Calculated properties

Calculations on tetragonal In4SbTe3 [No. 139] with DFT-PBEsol yield a density of electronic states g(E) within roughly 0.4 eV on either side of the Fermi level of 0.349 states/eV per atom.

Calculations on cubic ScPdNi4 [No. 216] with TM yield a density of electronic states g(E) within roughly 0.4 eV on either side of the Fermi level of 1.248 states/eV per atom.

With DFT-PBEsol, we obtain for hexagonal W3CoNiAl3 [No. 190] a density of electronic states g(E) within roughly 0.4 eV on either side of the Fermi level of 0.778 states/eV per atom and a formation energy referenced to the P-62m phases of W3Co2Al3 and W3Ni2Al3 of 3.510 meV atom⁻¹.

With optB88-vdW, we obtain for cubic Li8Rh4AlGa3 [No. 215] a density of electronic states g(E) within roughly 0.4 eV on either side of the Fermi level of 0.317 states/eV per atom.

Calculations on a substitutional Mn impurity at the Mo site (MnMo) (next to 4 Mo and 4 Nb) in rhombohedral Nb2WMo4 [No. 160] (substitution level 1/16) with DFT-r2SCAN yield a density of electronic states g(E) within roughly 0.4 eV on either side of the Fermi level of 0.496 states/eV per atom.

With DFT-HSE06, we obtain for a neutral V vacancy (site 4 of 5) in V11Mo [Immm] (24-atom cell) a density of electronic states g(E) within roughly 0.4 eV on either side of the Fermi level of 1.077 states/eV per atom.

Calculations on hcp yttrium [No. 194] with TM yield a density of electronic states g(E) within roughly 0.4 eV on either side of the Fermi level of 1.703 states/eV per atom.

Calculations on a neutral vacant Mo site (VMo) in tetragonal WMoAl2 [No. 99] (32 atoms/cell) with DFT-HSE06 yield a density of electronic states g(E) within roughly 0.4 eV on either side of the Fermi level of 0.355 states/eV per atom.

Calculations on PdCu6 [R-3m] with rMS-RPBEl yield a density of electronic states g(E) within roughly 0.4 eV on either side of the Fermi level of 0.304 states/eV per atom.

With vdW-DF-cx, we obtain for a substitutional Ag impurity at the In site (AgIn) (site 2 of 2) in indium antimonide-IV [No. 63] (substitution level 1/12) a density of electronic states g(E) within roughly 0.4 eV on either side of the Fermi level of 0.381 states/eV per atom.

With DFT-PBEsol, we obtain for a substitutional Zn impurity at the Cu site (ZnCu) (site 1 of 3) in orthorhombic Au3Cu5 [No. 65] (substitution level 1/20) a density of electronic states g(E) within roughly 0.4 eV on either side of the Fermi level of 0.281 states/eV per atom.

With DFT-r2SCAN, we obtain for a neutral vacant Si site (VSi) in tetragonal YRh2GaSi [No. 129] (30 atoms/cell) a density of electronic states g(E) within roughly 0.4 eV on either side of the Fermi level of 0.500 states/eV per atom.